Calculated properties

gaseous MoCl(OEt), name: chloro(ethoxo)molybdenum by ωB97X-D3(BJ) => zero-point energy 1.941 eV
an isolated pair of neutral K and La atoms, lowest electronic state found, head-on collision, by centre-of-mass energy by scalar-relativistic LDA (remark: not checked against measurements) => internuclear separation at closest approach for E = 1000 eV 0.602 Å, internuclear separation at closest approach for E = 3000 eV 0.4153 Å
non-crystalline InGaZnO4, H atom (neighbours Ga at 1.57 Å (which has 3 O); nearest O at 2.46 and 2.60 Å) at an O vacancy holding one H (charge 0; as H on metal; the missing O was bonded to 2 In and 1 Ga; nearest metals Ga at 2.1 Å, Ga at 2.3 Å, In at 2.5 Å, In at 2.7 Å and In at 3.4 Å) by LAK on r2SCAN geometries (remark: a learned potential made the glass; it may ionize in a larger cell; this form is never the stable one in HSE06) => local s spin magnetization inside the PAW sphere 0.004 electrons
a-InGaZnO (In:Ga:Zn = 1:1:4), O atom (neighbours Ga at 1.86 Å (which has 4 O), Zn at 1.93 Å (4 O), In at 2.28 Å (5 O), In at 2.63 Å (4 O); 2.73 Å from the defect) at an O vacancy (charge 0; the missing O was bonded to 2 In and 2 Zn; nearest metals In at 1.8 Å, In at 2.2 Å, Zn at 2.4 Å, Zn at 3.0 Å and Zn at 3.4 Å), 1 eV broadening, energy scale calibrated to ZnO's measured peak by r2SCAN with a full core hole (remark: such values missed their lab check; a learned potential made the glass; it may ionize in a larger cell) => E_onset (O K-edge, σ = 0.25 Mb) 531.61 eV, O K-edge XAS centroid (528–548 eV) 537.85 eV, E_peak (O K-edge XAS, peak 1 of 2) 534.7 eV, energy of the 2nd of 2 maxima in the oxygen K-edge X-ray absorption spectrum 544.0 eV